- α-cristobalite SiO2(101) with 4.9 NH2 per nm², band of the antisymmetric N-H stretch of weakly hydrogen-bonded NH2 bonded to Si (2 modes per cell) at the reacting site after the step N-H* + HfCl4 → N-HfCl3* + HCl, 1.6 nm² cell: r²SCAN+rVV10 (remark: such values missed their lab check in r2SCAN+rVV10; one of several forms of this termination; the product may have lower forms) harmonic wavenumber of the band's lowest mode 3574 cm-1, harmonic wavenumber of the band's highest mode 3593 cm-1